Within DFT (PBE), ScInO3 (R32) is found to have a cell volume per atom of 13 Å^3/atom. Within DFT (PBE), Al5GaP3As3 (P31m) is found to have a cell volume per atom of 22 Å^3/atom. GeSiO4 (Cmmm) was studied in rigid-ion Morse (force field), where its cell volume per atom equals 9 Å^3/atom. Within DFT (PBE), Mg2BeCd2Te5 (R3m) is found to have a cell volume per atom of 33 Å^3/atom.